Simulation summary

| formula | case | functional | remark | isotropic ⁶⁹Ga hyperfine coupling a [MHz] | axial ⁶⁹Ga hyperfine coupling b (A∥ = a + 2b) [MHz] |
|---|---|---|---|---|---|
| gallium mononitride (GaN) | substitutional silicon on the nitrogen site (SiN), charge 0, spin 1/2, about C1 symmetry, nucleus: Ga with 4 N at 1.93 to 1.95 Å, 4.99 Å from the atom with the most spin | r2SCAN on HSE06 geometries | the isotropic part lacks core polarization; in a test radical the isotropic part was over 25% off the all-electron value | 24.9 | 3.76 |